DFT results

RuPdAs (F-43m) | r2SCAN | calculated band-gap energy 0.00 eV
orthorhombic V2Co3Cu (Amm2) | PBEsol | mean atomic volume 11.2 Å³/atom
trigonal InGa3Sb2As2 (P3m1), uniaxial strain ε = +3.6% along [1-100] | PBEsol | E(ε) − E(0) 7.772 meV per atom | axial stress under uniaxial loading (tensile positive) 2.446 GPa
trigonal ReSn2S2Se4 (P3m1) | rev-vdW-DF2 | formation energy per atom -0.08 eV atom⁻¹